{"compound": "GaN", "system": "fluorine incorporated on the nitrogen sublattice complexed with manganese incorporated on the gallium sublattice, charge +1, spin 5/2, about Cs symmetry, nucleus: Ga with 4 N at 1.90 to 1.97 Å, 3.2 Å from the atom with the most spin, mean of 2 alike", "method": "DD-PBE0 on HSE06 geometries", "site spin magnetisation (Voronoi-cell integration) [electrons]": 0.012}
{"compound": "non-crystalline In-Zn oxide of metal composition In:Zn = 2:1", "system": "In atom (bonded to 6 O at 2.13 to 2.41 Å), pristine structure from quench run 7", "method": "HSE06 on r2SCAN geometries", "remark": "such values missed their lab check, which had only other elements; a learned potential made the glass", "¹¹⁵In C_Q [MHz]": 143}
{"compound": "Si on Al's site near the interface of amorphous Al2O3 on amorphous SiO2", "system": "0.1 Å into the amorphous Al2O3 from interface 2, at a site bonded to 4 O", "method": "HSE", "remark": "one site in one model", "total spin magnetization in charge state -1 [μB]": 0.00, "d_min of the Si atom (bond to O, q = -1) [Å]": 1.663, "net atomic charge on the Si atom from IAO population analysis, charge state -1 [e]": 1.51}
{"compound": "ferroelectric orthorhombic HfO₂", "system": "nitrogen incorporated on the oxygen sublattice complexed with yttrium incorporated on the hafnium sublattice, C1-symmetric defect at the 3-fold O site, q = +2", "method": "HSE06 at r2SCAN's lattice", "mean N–O distance (defect N to 2 O neighbours) [Å]": 1.446}
{"compound": "ordered Hf₀.₅Zr₀.₅O₂", "space_group": "Pc", "system": "fluorine incorporated on the oxygen sublattice complexed with yttrium incorporated on the hafnium sublattice, polar orthorhombic phase, Hf and Zr in alternate (001) planes, charge 0, on the O site with 2 Hf at 2.04 to 2.13 Å and 1 Zr at 2.17 Å, atom: Y with 1 F at 2.20 Å and 6 O at 2.20 to 2.33 Å, part of the defect", "method": "r²SCAN", "QTAIM atomic charge of Y in the ground state [e]": 2.25}
{"compound": "GaP", "space_group": "F-43m", "system": "Ni on Ga's site at the P core of the 90° Shockley partial, Burgers vector 1/6⟨112⟩, line along ⟨110⟩, glide plane (111), core structure: glide set, with the double-period reconstruction, one defect per 15.4 Å of line", "method": "HSE06 on r2SCAN geometries", "remark": "the same calculation in r2SCAN missed its lab check in Si; includes the potential of a charged line, which depends on the cell", "binding energy to the dislocation (positive = attractive) at a Fermi level 0.52 eV above the VBM [eV]": 0.77, "binding energy to the dislocation (positive = attractive) at a Fermi level 1.48 eV above the VBM [eV]": 1.42}
{"compound": "zircon (ZrSiO₄)", "system": "vacancy on the silicon sublattice, spin magnetic moments of 2 and 1 μB in charge states 0 and -1, respectively", "method": "HSE", "remark": "the same atoms are lower as another defect; such energies were too low in their lab check", "vertical luminescence energy for conduction-band electron capture, initial defect charge 0 [eV]": 2.58, "E_abs for electron photoemission to the conduction band from q = -1 (vertical) [eV]": 5.51, "vertical emission energy for recombination of a valence band hole with the defect in charge state -1 [eV]": 0.95, "vertical optical ionization energy, hole to the valence band, initial charge state 0 [eV]": 3.87}
{"compound": "NiAl", "space_group": "Pm-3m", "system": "Cd on Ni's site", "method": "PBEsol on r2SCAN geometries", "remark": "not checked against measurements", "Cd impurity formation energy, referenced to bulk Cd and bulk Ni [eV]": 2.61}
{"compound": "AlN", "system": "lithium incorporated on the aluminum sublattice complexed with titanium incorporated on the aluminum sublattice, charge 0, spin 1/2, about Cs symmetry, nucleus: N with 3 Al at 1.82 to 1.84 Å and 1 Li at 1.94 Å, 3.33 Å from the atom with the most spin, mean of 2 alike", "method": "HSE", "remark": "the sign means little, as η is near 1", "¹⁴N quadrupole coupling constant e²qQ/h [MHz]": -0.53, "asymmetry parameter η": 0.99}
{"compound": "interstitial B at the coincidence interface of Al3Sc(111) with N-terminated TiN(111)", "system": "one solute atom per 0.87 nm², matched at 1:4 surface cells, rotated by 0°, TiN strained by -3.4% and -3.4%", "method": "RPBE", "remark": "the same calculation in r2SCAN missed its lab check; an idealized interface, with no sites tried inside the TiN; the conductor would break within itself first", "Rice-Wang ΔW_sep per solute, solute retained on the cleaved Al₃Sc surface (< 0 embrittling) [eV]": -0.75}
{"compound": "thermal ALD of HfN on Hf/N-terminated HfN(100) from HfBr4, then N2H4", "system": "doses: 10 Pa for 2 s then 100 Pa for 10 s, with 5 s purges", "method": "a mean-field microkinetic model on r2SCAN+rVV10//rev-vdW-DF2 (worse than guessing on published processes)", "remark": "this model missed its lab check; the model lacks some of a nitride's states, so a lack of growth may be false; saturation is unsure, as dense layers rebuild the surface; no growth of HfN; that may be false, as this functional puts deposition too far uphill", "net number of Hf atoms deposited per unit area per cycle at 400 °C [atoms/nm²]": 0.00, "net number of N atoms deposited per unit area per cycle at 400 °C [atoms/nm²]": 0.00}
{"compound": "the reaction Ir(hfac)(CO)2* + O* → Ir(CF3C(O)CC(CF3)O)(CO)2* + OH* on Ir(100)", "system": "hfac: hexafluoroacetylacetonate", "method": "r2SCAN+rVV10//rev-vdW-DF2", "remark": "this method puts whole depositions too far uphill", "energy of reaction with all species adsorbed separately [eV]": -0.56}
{"compound": "wurtzite AlN with Si on 4.17% of the cation sites and C on 4.17% of the anion sites", "system": "stress-free, one quasi-random Al46Si2C2N46 cell, lowest unconstrained path found for polarization reversal in 48 formula units", "method": "r²SCAN", "remark": "not checked against measurements", "switching barrier Eb [meV per formula unit]": 88.1}
{"compound": "α-As2Te3", "space_group": "C2/m", "system": "Ir on As's site, on the 4i site with 6 Te neighbours at a mean 2.87 Å", "method": "r2SCAN+rVV10", "iridium Bader net charge at a total defect charge of 0 [e]": -0.30}
{"compound": "amorphous phase of In-Ga-Zn-O with 2:1:3 cation stoichiometry", "system": "O atom (bonded to 1 In and 2 Zn; 2.86 Å from the defect) at interstitial H (charge -1; as H on metal; nearest metals Zn at 1.7 Å, In at 1.8 Å, Zn at 2.7 Å, Zn at 2.8 Å and Zn at 3.0 Å)", "method": "r²SCAN", "remark": "such values missed their lab check; a learned potential made the glass; usually not the lowest form at this charge; includes a lasting rearrangement of the glass", "nuclear quadrupole coupling constant C_Q of ¹⁷O [MHz]": 3.69, "electric field gradient asymmetry parameter": 0.60}
{"compound": "4H-SiC", "system": "phosphorus incorporated on the silicon sublattice complexed with a vacancy on the silicon sublattice, most favourable atomic arrangement for each defect charge", "method": "r²SCAN", "remark": "the spin is unsure; its two charges lie on unlike sites or axes; not checked against measurements", "acceptor ionization energy (0/-) [eV]": 1.42, "dε(0/-1)/dP, referenced to the VBM [meV/GPa]": 4, "pressure coefficient of EC − ε(0/-1) [meV/GPa]": -2}
{"compound": "amorphous-phase In₂O₃", "system": "O atom (bonded to 3 In at 2.05 to 2.12 Å), pristine structure from quench run 6", "method": "r²SCAN", "remark": "such values missed their lab check; a learned potential made the glass", "nuclear quadrupole coupling constant C_Q of ¹⁷O [MHz]": 4.07, "electric field gradient asymmetry parameter": 0.27}
{"compound": "surface reaction Si₂H₆(ads) + Br(ads) → SiH₃SiH₂(ads) + HBr(ads) on Si-terminated HfSi(210) (lattice parameters b < c < a)", "method": "harmonic transition-state theory on rev-vdW-DF2", "remark": "this method missed its lab check on barriers; an adsorbate has partly split", "log10 of the forward reaction rate per site in s⁻¹ at unit coverages and 200 °C": -3.9, "log10 of the forward reaction rate per site in s⁻¹ at unit coverages and 300 °C": -0.9, "log10 of the forward reaction rate per site in s⁻¹ at unit coverages and 400 °C": 1.3, "log10 of the site-normalized backward rate constant in s⁻¹ at unit coverages, 300 °C": 9.4}
{"compound": "rhombohedral AlLaO₃", "space_group": "R3̄c", "system": "iron incorporated on the aluminum sublattice, spin magnetic moments of 5 and 4 μB in charge states 0 and -1, respectively", "method": "HSE", "remark": "such values missed their lab check", "relaxation energy in charge state 0, from the equilibrium geometry of charge state -1 [eV]": 1.02, "Huang–Rhys factor in charge state 0, starting from the geometry of charge state -1": 23, "effective mode energy in charge state 0, one-dimensional 0/-1 configuration coordinate [meV]": 37, "relaxation energy in charge state -1, from the equilibrium geometry of charge state 0 [eV]": 1.00, "Huang–Rhys factor in charge state -1, starting from the geometry of charge state 0": 23, "effective mode energy in charge state -1, one-dimensional 0/-1 configuration coordinate [meV]": 36}
{"compound": "MgO", "system": "aluminum interstitial defect, defect charge +1, concentration 1e20 cm⁻³, carrier-phonon scattering not included", "method": "HSE06 (partly with r2SCAN force constants) + T-matrix and Boltzmann transport", "remark": "the same calculation in r2SCAN missed its lab check on dopants that give free carriers; the defect's scattering is probably a little low", "reduction in lattice thermal conductivity at room temperature [%]": 45, "defect contribution to the thermal resistivity at room temperature [m K/kW]": 15}
{"compound": "F elimination from adsorbed RhF₆ to adsorbed RhF₅ on Si-terminated RhSi(011) (MnP-type, lattice axes b < a < c) carrying 12.6 H/nm²", "system": "cell cross-section 1.58 nm^2", "method": "RPBE//rev-vdW-DF2", "remark": "it may split as it lands", "forward activation barrier from the adsorbed reactant [eV]": 0.10}
{"compound": "interstitial H in the HfSiO₄/Si(001) interface region", "system": "d = 3.7 Å into Si from interface 1, upper HfSiO₄/Si(001) face, 2-fold Si coordination for q = +1, 1-fold for q = -1", "method": "HSE", "remark": "one site in one model; its depth differs with its charge; this method missed its lab check; includes rebonding", "ΔQ = (Σ mi ΔR_i²)^½ between charge states +1 and -1 [amu^½ Å]": 5.9}
{"compound": "InP", "system": "oxygen incorporated on the phosphorus sublattice complexed with silicon incorporated on the indium sublattice, charge +1, spin 1/2, about Cs symmetry, nucleus: In with 1 O at 2.27 Å and 3 P at 2.55 to 2.65 Å, 4.02 Å from the atom with the most spin", "method": "PBEsol on HSE06 geometries", "remark": "this charge is never the stable one; the isotropic part lacks core polarization", "isotropic part of the ¹¹⁵In hyperfine interaction [MHz]": 164, "axial hyperfine parameter b for indium-115 (with A∥ = a + 2b) [MHz]": 12.1}
{"compound": "ScF₃(100) at its fivefold site", "system": "reaction Sc(SCH3)* + F* + CH3SH(g) → Sc(SCH3)2* + HF(g) at a top Sc atom (originally bonded to 5 F), 1.62 nm^2 surface supercell", "method": "HSE06-D3(BJ)//r2SCAN+rVV10", "remark": "not checked against measurements; a state may be metastable; includes a rearrangement of the surface", "ΔE of ligand uptake [eV]": 0.77}